| Formula | Space group | Functional | Result |
|---|---|---|---|
| Cu15Ga2Sr2 | R-3m | r²SCAN | 3d-projected electron count per Cu site in the occupied bands 9.8; barycentre of the filled part of the Cu 3d band referenced to the Fermi energy -3.08 eV; 4s-projected electron count per Ga site in the occupied bands 1.4; barycentre of the filled part of the Ga 4s band referenced to the Fermi energy -6.47 eV; 4p-projected electron count per Ga site in the occupied bands 2.7; barycentre of the filled part of the Ga 4p band referenced to the Fermi energy -3.93 eV |
| Cd2FeO6Sb | R3 | r²SCAN+U | 5p-projected electron count per Sb site in the occupied bands 1.0; Sb 5p-band center vs. VBM (occupied states) -4.55 eV; 2p-projected electron count per O site in the occupied bands 5.2; O 2p-band center vs. VBM (occupied states) -2.55 eV |
| AlInScZr | P4mm | r²SCAN | 3d-projected electron count per Sc site in the occupied bands 1.9; barycentre of the filled part of the Sc 3d band referenced to the Fermi energy -1.42 eV; 4d-projected electron count per Zr site in the occupied bands 3.1; barycentre of the filled part of the Zr 4d band referenced to the Fermi energy -1.66 eV; 5s-projected electron count per In site in the occupied bands 1.1; barycentre of the filled part of the In 5s band referenced to the Fermi energy -6.04 eV |
| Se8TaZr3 | R-3m | r²SCAN+rVV10 | 4d-projected electron count per Zr site in the occupied bands 2.7; 5d-projected electron count per Ta site in the occupied bands 3.6; 4p-projected electron count per Se site in the occupied bands 4.5; barycentre of the filled part of the Se 4p band referenced to the Fermi energy -3.30 eV |
| O8P2SrV | C2/m | r²SCAN+U | 3d-projected electron count per V site in the occupied bands 2.9; V 3d-band center vs. VBM (occupied states) -3.42 eV; 3p-projected electron count per P site in the occupied bands 1.0; P 3p-band center vs. VBM (occupied states) -5.65 eV; 2p-projected electron count per O site in the occupied bands 5.0; O 2p-band center vs. VBM (occupied states) -3.45 eV |
| Ag2S4SiZn | Pc | r²SCAN | 4d-projected electron count per Ag site in the occupied bands 9.9; Ag 4d-band center vs. VBM (occupied states) -2.78 eV; 3d-projected electron count per Zn site in the occupied bands 10; Zn 3d-band center vs. VBM (occupied states) -6.59 eV; 3p-projected electron count per Si site in the occupied bands 2.2; 3p-projected electron count per S site in the occupied bands 4.9 |
| Cs2SiBr6 | Fm-3m | r²SCAN+rVV10 | 5p-projected electron count per Cs site in the occupied bands 6.0; Cs 5p-band center vs. VBM (occupied states) -6.52 eV; 3p-projected electron count per Si site in the occupied bands 2.1; 4p-projected electron count per Br site in the occupied bands 5.4; Br 4p-band center vs. VBM (occupied states) -1.52 eV |
| Ru5ZnZr6 | Immm | r²SCAN | 4d-projected electron count per Zr site in the occupied bands 3.0; barycentre of the filled part of the Zr 4d band referenced to the Fermi energy -2.76 eV; 4d-projected electron count per Ru site in the occupied bands 7.4; barycentre of the filled part of the Ru 4d band referenced to the Fermi energy -2.79 eV; 3d-projected electron count per Zn site in the occupied bands 9.9; barycentre of the filled part of the Zn 3d band referenced to the Fermi energy -7.66 eV |
| AsCeOZn | P4/nmm | r²SCAN | 5d-projected electron count per Ce site in the occupied bands 1.3; barycentre of the filled part of the Ce 5d band referenced to the Fermi energy -5.04 eV; 4f-projected electron count per Ce site in the occupied bands 1.2; barycentre of the filled part of the Ce 4f band referenced to the Fermi energy -0.67 eV; 3d-projected electron count per Zn site in the occupied bands 10; barycentre of the filled part of the Zn 3d band referenced to the Fermi energy -8.35 eV |
| BiO4Ta | Pnc2 | r²SCAN | 2p-projected electron count per O site in the occupied bands 4.9; O 2p-band center vs. VBM (occupied states) -2.70 eV |
| C12H16ClN5O2S | P-1 | r²SCAN+rVV10 | 2p-projected electron count per N site in the occupied bands 3.3; N 2p-band center vs. VBM (occupied states) -5.65 eV; 3p-projected electron count per S site in the occupied bands 2.7; S 3p-band center vs. VBM (occupied states) -4.54 eV; 3p-projected electron count per Cl site in the occupied bands 5.7; Cl 3p-band center vs. VBM (occupied states) -1.33 eV |
| Bi2ErIO4 | P4/mmm | r²SCAN | 2p-projected electron count per O site in the occupied bands 5.0; O 2p-band center vs. VBM (occupied states) -2.83 eV; 5p-projected electron count per I site in the occupied bands 5.5; I 5p-band center vs. VBM (occupied states) -1.55 eV |